Calculated properties

At the r2SCAN+rVV10 level, CaI3Tl in Cmcm shows a mean Bader basin volume (Tl) of 32.4 Å³, a mean Bader basin volume (Ca) of 14.5 Å³ and a mean Bader basin volume (I) of 49.2 Å³.